Calculated properties

Task: estimate the r²SCAN result for a neutral tin-site vacancy (V_{Sn}) in Heusler Co₂ZrSn (Sn-rich) (remark: ends as Co on Sn's site beside a vacancy of Co).
Answer: defect formation energy without geometry optimisation 4.97 eV and total magnetic moment change ΔM 2 μ_B

Q: What does r²SCAN give for a neutral molybdenum-site vacancy (V_{Mo}) in Ti₈Mo₂Ir [C2/m] (Mo-rich) (remark: ends as Ti on Mo's site beside a vacancy of Ti)?
A: The defect formation energy without geometry optimisation is 3.43 eV and the total magnetic moment change ΔM is 0.0 μ_B.

Task: estimate the r²SCAN result for a neutral antimony-site vacancy (V_{Sb}) in CeNi₂Sb₂ [P4/nmm] (site 2b at 0.75 0.25 0.5, Sb-rich).
Answer: defect formation energy without geometry optimisation 1.89 eV and total magnetic moment change ΔM 0.2 μ_B

Task: estimate the r²SCAN+rVV10 result for a neutral selenium-site vacancy (V_{Se}) in SiAs₄Se₈ [F4̄3m] (site 16e at 0.62 0.62 0.62, Se-rich).
Answer: defect formation energy without geometry optimisation 2.04 eV and total magnetic moment change ΔM 0.0 μ_B

Task: estimate the r²SCAN result for a neutral chromium-site vacancy (V_{Cr}) in orthorhombic Cr₃C₂ (site 4c at 0.02 0.25 0.1, Cr-rich).
Answer: defect formation energy without geometry optimisation 2.16 eV and total magnetic moment change ΔM 4.9 μ_B

Task: estimate the r²SCAN result for a neutral O vacancy in In2TeO6 [P321] (site 6g at 0.09 0.21 0.22, O-rich).
Answer: defect formation energy without geometry optimisation 3.86 eV and total magnetic moment change ΔM 0.0 μ_B

Task: estimate the r²SCAN result for a neutral zirconium-site vacancy (V_{Zr}) in Eu₅Zr₃S₁₂ [P6̄2m] (Zr-rich).
Answer: defect formation energy without geometry optimisation 9.66 eV and total magnetic moment change ΔM 0.0 μ_B

Q: What does r²SCAN give for a neutral O vacancy in Bi2Ga4O9 [Pbam] (site 8i at 0.13 0.79 0.24, O-rich)?
A: The defect formation energy without geometry optimisation is 4.84 eV and the total magnetic moment change ΔM is 0.0 μ_B.

Q: What does r²SCAN+rVV10 give for a neutral selenium-site vacancy (V_{Se}) in TiSe₅ [Cmcm] (site 8f at 0 0.43 0.65, Se-rich)?
A: The defect formation energy without geometry optimisation is 1.47 eV and the total magnetic moment change ΔM is 0.0 μ_B.

Task: estimate the r²SCAN result for a neutral hafnium-site vacancy (V_{Hf}) in HfZrO₄ [Cmmm] (Hf-rich).
Answer: defect formation energy without geometry optimisation 19.44 eV and total magnetic moment change ΔM 2 μ_B

Task: estimate the r²SCAN result for a neutral Ni vacancy in C16 Zr2Ni [I4/mcm] (Ni-rich).
Answer: defect formation energy without geometry optimisation 1.97 eV and total magnetic moment change ΔM 0.0 μ_B

Task: estimate the r²SCAN result for a neutral arsenic-site vacancy (V_{As}) in Ba₅Si₂As [I4/mcm] (As-rich) (remark: Another defect let the crystal relax to a form that is 6 meV per atom lower, so the crystal is unstable at 0 K).
Answer: defect formation energy without geometry optimisation 4.08 eV

Q: What does r²SCAN give for a neutral hydrogen-site vacancy (V_{H}) in α-Na₂B₁₂H₁₂ (site 4e at 0.0 0.05 0.62, H-rich)?
A: The defect formation energy without geometry optimisation is 2.15 eV and the total magnetic moment change ΔM is 1 μ_B.

Q: What does r²SCAN give for a neutral Ti vacancy in TiRu7O16 [Immm] (Ti-rich)?
A: The defect formation energy without geometry optimisation is 11.75 eV and the total magnetic moment change ΔM is -0.4 μ_B.

Task: estimate the r²SCAN result for a neutral Ru vacancy in LaRu2Ge2 [I4/mmm] (Ru-rich).
Answer: defect formation energy without geometry optimisation 1.78 eV and total magnetic moment change ΔM 0.0 μ_B

Task: estimate the r²SCAN result for a neutral S vacancy in AlMo4S8 [F-43m] (site 16e at 0.63 0.63 0.63, S-rich).
Answer: defect formation energy without geometry optimisation 4.16 eV and total magnetic moment change ΔM 0.0 μ_B

Q: What does r²SCAN give for a neutral sulfur-site vacancy (v_{S}) in V₃S₄ [P6₃/m] (site 6h at 0.36 0.31 0.25, S-rich)?
A: The defect formation energy without geometry optimisation is 3.72 eV and the total magnetic moment change ΔM is 1 μ_B.

Task: estimate the r²SCAN+rVV10 result for a neutral arsenic-site vacancy (V_{As}) in Ba₅Sb₅As₂ [C2/m] (As-rich).
Answer: defect formation energy without geometry optimisation 0.55 eV

Task: estimate the r²SCAN result for a neutral O vacancy in Gd2TiO5 [Pnma] (site 4c at 0.27 0.25 0.38, O-rich).
Answer: defect formation energy without geometry optimisation 6.11 eV and total magnetic moment change ΔM 0.0 μ_B

Q: What does r²SCAN give for a neutral Ca vacancy in CaCuSi4O10 [P4/ncc] (Ca-rich)?
A: The defect formation energy without geometry optimisation is 10.72 eV and the total magnetic moment change ΔM is -2 μ_B.

Task: estimate the r²SCAN+rVV10 result for a neutral Ga vacancy in β-GaS [P63/mmc] (Ga-rich).
Answer: defect formation energy without geometry optimisation 4.44 eV

Task: estimate the r²SCAN result for a neutral oxygen-site vacancy (V_{O}) in CaNb₂O₆ [Pbcn] (site 8d at 0.09 0.1 0.6, O-rich).
Answer: defect formation energy without geometry optimisation 6.73 eV and total magnetic moment change ΔM 0.0 μ_B

Q: What does r²SCAN give for a neutral strontium-site vacancy (V_{Sr}) in Sr₂Pd [Pnma] (site 4c at 0.02 0.25 0.17, Sr-rich)?
A: The defect formation energy without geometry optimisation is 1.81 eV and the total magnetic moment change ΔM is 0.0 μ_B.

Task: estimate the r²SCAN result for a neutral yttrium-site vacancy (V_{Y}) in YTiSi [P4/nmm] (Y-rich).
Answer: defect formation energy without geometry optimisation 3.79 eV and total magnetic moment change ΔM 3.3 μ_B

Task: estimate the r²SCAN result for a neutral magnesium-site vacancy (V_{Mg}) in MgF₂ [Pbcn] (Mg-rich).
Answer: defect formation energy without geometry optimisation 14.51 eV and total magnetic moment change ΔM 2 μ_B

Task: estimate the r²SCAN result for a neutral Ba vacancy in Ba7SrTi8O24 [I4mm] (site 2a at 0 0 0.25, Ba-rich).
Answer: defect formation energy without geometry optimisation 10.29 eV and total magnetic moment change ΔM 1.9 μ_B

Q: What does r²SCAN give for a neutral strontium-site vacancy (V_{Sr}) in Sr₂BN₂Cl [Pnma] (site 4c at 0.17 0.25 0.56, Sr-rich)?
A: The defect formation energy without geometry optimisation is 7.47 eV and the total magnetic moment change ΔM is 2 μ_B.

Task: estimate the r²SCAN result for a neutral O vacancy in Ba3NdRu2O9 [P63/mmc] (site 6h at 0.51 0.02 0.25, O-rich).
Answer: defect formation energy without geometry optimisation 4.30 eV

Q: What does r²SCAN give for a neutral sulfur-site vacancy (V_{S}) in Mn₂HfS₄ [P4₁22] (site 8d at 0.01 0.25 0.75, S-rich)?
A: The defect formation energy without geometry optimisation is 4.22 eV and the total magnetic moment change ΔM is 1.8 μ_B.

Task: estimate the r²SCAN result for a neutral boron-site vacancy (V_{B}) in Mo₅B₂P [I4/mcm] (B-rich).
Answer: defect formation energy without geometry optimisation 1.80 eV and total magnetic moment change ΔM 0.0 μ_B

Q: What does r²SCAN give for a neutral yttrium-site vacancy (V_{Y}) in Y₄IrIn [F4̄3m] (site 24f at 0.31 0 0, Y-rich)?
A: The defect formation energy without geometry optimisation is 2.25 eV and the total magnetic moment change ΔM is -0.4 μ_B.

Q: What does r²SCAN give for a neutral molybdenum-site vacancy (V_{Mo}) in MoFe₄Al₃ [P4/mmm] (Mo-rich) (remark: ends as Fe on Mo's site beside a vacancy of Fe)?
A: The defect formation energy without geometry optimisation is 2.74 eV and the total magnetic moment change ΔM is 0.6 μ_B.